First-principles data

1. Cs2Ge2Br3I3 in Cm, -3.6% biaxial strain in the (001) plane, other dimensions held: DFT (PBEsol) (remark: doubtful) d_min(I–first shell) 2.767 angstrom